First-principles data

Formula  Symmetry  System  Theory  Result
Ta2O5  Pbam  +1.2% shear strain between [100] and [010]  PET-OMat-S (machine-learned potential)  energy relative to the unstrained cell 0.149 meV/atom; shear stress 0.231 GPa
triclinic Na$_4$CuPdF$_8$  P$\bar{1}$, no. 2  +2.4% biaxial strain parallel to (001), zero out-of-plane strain  DFT-r2SCAN  mean distance to the nearest neighbour 2.051 Å; shortest distance from F to its first shell of neighbours 1.898 Å; longest distance from F to its first shell of neighbours 1.988 Å